DFT results

formula  space group  system  functional  V$_{avg}$ (vs. Zn, lower cutoff 0.05 V) [V]  zinc storage capacity with a lower cutoff voltage of 0.05 V [mAh/g]  volumetric change when discharged against zinc to a 0.05 V cut-off [%]
Ti$_3$Si  P4$_2$/n  metal: Zn, role: anode  r²SCAN  0.22  833  53